PBE run on ZrTiTa2Ir4Si4 [Pm], ε_biax = -1% in the (001) plane finished: D(E) averaged from about 0.4 eV below to about 0.4 eV above EF = 0.504 states/eV per atom, strain energy = 3.935 meV per atom, mean in-plane stress σ∥ (positive = tensile) = -4.097 GPa
PBE run on Ni2SeTe [P-4m2] finished: D(E) averaged from about 0.4 eV below to about 0.4 eV above EF = 0.956 states/eV per atom
LDA (VWN) run on W3NbS8 [P-6m2], ε_biax = +3% in the (0001) plane (remark: doubtful) finished: D(E) averaged from about 0.4 eV below to about 0.4 eV above EF = 0.192 states/eV per atom
PBEsol run on Ti2Ta2NbVC6 [Amm2] finished: D(E) averaged from about 0.4 eV below to about 0.4 eV above EF = 0.379 states/eV per atom
PBEsol run on ordered Ta0.5Nb0.5C [C2] finished: D(E) averaged from about 0.4 eV below to about 0.4 eV above EF = 0.336 states/eV per atom, energy relative to the ordered C2/m structure = 0.087 meV per atom
LAK run on SnZr2NbO8 [P-4m2] (remark: doubtful) finished: D(E) averaged from about 0.4 eV below to about 0.4 eV above EF = 0.249 states/eV per atom
PBE run on Mg2Pt [P6_222] finished: D(E) averaged from about 0.4 eV below to about 0.4 eV above EF = 0.351 states/eV per atom
PBE run on InBi2Ga3N6 [P31m] finished: D(E) averaged from about 0.4 eV below to about 0.4 eV above EF = 0.084 states/eV per atom
LDA run on CoNi4Si10 [Immm], +2.4% biaxial strain in the (001) plane, other dimensions held finished: D(E) averaged from about 0.4 eV below to about 0.4 eV above EF = 0.248 states/eV per atom
WC run on Ru3IrO8 [Cmmm], -2% biaxial strain in the (010) plane finished: D(E) averaged from about 0.4 eV below to about 0.4 eV above EF = 0.541 states/eV per atom
PBEsol run on ordered NiGe0.25Si0.75 [P2_1], P = 2 GPa finished: D(E) averaged from about 0.4 eV below to about 0.4 eV above EF = 0.276 states/eV per atom
revPBE run on RuIrCu6Al8 [Cmmm] finished: D(E) averaged from about 0.4 eV below to about 0.4 eV above EF = 0.298 states/eV per atom